DFT results

## TaCuSe<sub>2</sub> (P6<sub>3</sub>mc, No. 186)
r2SCAN+rVV10 results
K<sub>0</sub>: 117 GPa